Simulation summary

| Formula | Symmetry | Functional | Remark | Result |
|---|---|---|---|---|
| TaVMn4 | F-43m, #216 | DFT (r2SCAN) | - | mean combined spin moment of each V atom and the polarization it induces 1.98 μB; mean combined spin moment of each Mn atom and the polarization it induces 2.26 μB |
| CaCuCrSe3 | P21/m, #11 | DFT (r2SCAN) | - | mean combined spin moment of each Cr atom and the polarization it induces 3 μB |
| Ca4LaZn5 | P4/mmm, #123 | DFT (r2SCAN) | - | mean combined spin moment of each La atom and the polarization it induces 0.22 μB |
| K3Cu2Cl6 | Immm, #71 | DFT (r2SCAN) | - | mean combined spin moment of each Cu atom and the polarization it induces 0.29 μB |
| Sr2Ag3RuO6 | C2/m, #12 | DFT (r2SCAN) | - | mean combined spin moment of each Ru atom and the polarization it induces 3 μB |
| CoGa2TeO8 | Cmmm, #65 | r²SCAN+U | - | mean combined spin moment of each Co atom and the polarization it induces 1 μB |
| Cs2ReBr5Cl | I4mm, #107 | r²SCAN+rVV10 | - | mean combined spin moment of each Re atom and the polarization it induces 3 μB |
| BaMoO3 | P4/mmm, #123 | DFT (r2SCAN) | - | mean combined spin moment of each Mo atom and the polarization it induces 1.54 μB |
| Li4FeSi2O7 | Cc, #9 | r²SCAN+U | - | mean combined spin moment of each Fe atom and the polarization it induces 4 μB |
| KCoF4 | Cmcm, #63 | r²SCAN+U | - | mean combined spin moment of each Co atom and the polarization it induces 4 μB |
| Hg2RuBr8 | P-1, #2 | r²SCAN+rVV10 | - | mean combined spin moment of each Ru atom and the polarization it induces 2 μB |
| Na6TiI8 | R-3m, #166 | r²SCAN+U+rVV10 | - | mean combined spin moment of each Ti atom and the polarization it induces 2 μB |
| Y4CoGa3 | Pmm2, #25 | DFT (r2SCAN) | - | mean combined spin moment of each Co atom and the polarization it induces 1.04 μB |
| Ra3EuNb2O9 | P-3m1 | r²SCAN+U | - | mean combined spin moment of each Eu atom and the polarization it induces 6.99 μB |
| Ba2Tb2Cu2Ti2O11 | P4/mmm | DFT (r2SCAN) | - | mean combined spin moment of each Cu atom and the polarization it induces 0.62 μB |
| ScWMoO6 | P-31c | r²SCAN+U | - | mean combined spin moment of each Mo atom and the polarization it induces 3 μB |
| RuNbO4 | I41md, #109 | DFT (r2SCAN) | - | mean combined spin moment of each Ru atom and the polarization it induces 1 μB |
| Cr2AlB2 | Cmmm, #65 | DFT (r2SCAN) | With all its spins parallel, the crystal lies 4.6 meV per spin above this order in r2SCAN, which is far more than in the model. So its spins don't follow the model, and none of these values can be relied on | mean combined spin moment of each Cr atom and the polarization it induces 0.78 μB |
| clinopyroxene SrMnGe2O6 | - | r²SCAN+U | - | mean combined spin moment of each Mn atom and the polarization it induces 5 μB |
| NiScIO6 | P-31c, #163 | DFT (r2SCAN) | - | mean combined spin moment of each Ni atom and the polarization it induces 2 μB |
| CuN4S4Cl2 | Pnma, #62 | r²SCAN+rVV10 | - | mean combined spin moment of each Cu atom and the polarization it induces 1 μB |
| Rb3ReF8 | P63mc, #186 | DFT (r2SCAN) | - | mean combined spin moment of each Re atom and the polarization it induces 2 μB |
| Y3TcO7 | C2221, #20 | DFT (r2SCAN) | - | mean combined spin moment of each Tc atom and the polarization it induces 1.91 μB |
| Cs3CoI5 | Pnma | r²SCAN+U+rVV10 | - | mean combined spin moment of each Co atom and the polarization it induces 3 μB |